compound & symmetry & functional & remark & result \\
\hline
monoclinic Cs2USe3 & C2/m & HSE06 & - & computed band gap Eg 2.3 eV \\
tetragonal Ti2MnPt & P4/mmm & r2SCAN & - & Mn quadrupolar coupling constant CQ (absolute value) 12.0 MHz; max. NQR freq. (Mn) 3.59 MHz \\
Cu3O2(AsF6) & C2/m & r²SCAN+rVV10 & - & atomic volume 14 Å³ per atom \\
K3Ce2PaS6 & C2/m & HSE06 & - & computed band gap Eg 0.0 eV \\
Cu3PTe4 & Pmn21 & r²SCAN+rVV10 & - & ρ × λ (worst axis) 218 ×10⁻¹⁶ Ω m² \\
orthorhombic HoMo3B7 & Pnma & r2SCAN & - & average Bader volume per Ho atom 13.8 Å^3; average Bader volume per Mo atom 12.6 Å^3; average Bader volume per B atom 8.2 Å^3 \\
monoclinic CaScBO4 & P21/m & r²SCAN shifted to the HSE06 gap & - & direct optical absorption onset E_onset at 1 μm⁻¹ 5.62 eV; computed optical absorption onset relative to Eg 0.25 eV; direct optical absorption onset E_onset at 10 μm⁻¹ 6.65 eV; direct optical absorption coefficient α at λ = 589 nm 0.00 per μm; ideal PCE at 0.5 μm absorber thickness (direct transitions only) 0.0 % \\
tetragonal YbCrMnP2 & I-4m2 & r2SCAN & - & electric field gradient Vzz at Cr 2.22 ×10²¹ V/m²; η of the EFG at Cr 0.00; Cr quadrupolar coupling constant CQ (absolute value) 8.04 MHz; max. NQR freq. (Cr) 4.02 MHz; electric field gradient Vzz at Mn 3.31 ×10²¹ V/m²; η of the EFG at Mn 0.00 \\
monoclinic CsUNbO6 & P21/c & r2SCAN & - & r²SCAN energy gap without spin-orbit interaction 2.67 eV \\
Ca3Au4Zn7 & C2/m & r2SCAN & - & Fermi-level density of states 0.38 per eV per atom \\
rhombohedral ordered CaMg0.25Zn0.75 & R-3m & r2SCAN & - & hyperbolic bandwidth 0.00 eV; mean ε2 over 800–2500 nm (interband only, no Drude term) 11 \\
triclinic Pr2(C2O4)3·6H2O & P-1 & r²SCAN+rVV10 & 4f levels left out & E above hull 32 meV per atom; ρ 2.81 g/cm^3 \\